[r2SCAN] MoPt2-type CrNi₂: nearest neighbours (Cr–Ni) = 2.47 Å
[r2SCAN] monoclinic Ba₂CuAu₆Sn intermetallic (C2/m): nearest neighbours (Cu–Au) = 2.52 Å, nearest neighbours (Au–Sn) = 2.71 Å, nearest neighbours (Ba–Au) = 3.50 Å
[r2SCAN] monoclinic Sm₃Si₂O₆Cl₅ (C2/m): nearest neighbours (Si–O) = 1.61 Å, nearest neighbours (Sm–O) = 2.28 Å, nearest neighbours (Sm–Cl) = 2.71 Å
[r2SCAN] tetragonal lanthanum platinum indium germanide (La₂Pt₄InGe₃) (P4̄m2): nearest neighbours (Pt–Ge) = 2.46 Å, nearest neighbours (Pt–In) = 2.65 Å, nearest neighbours (La–Pt) = 3.34 Å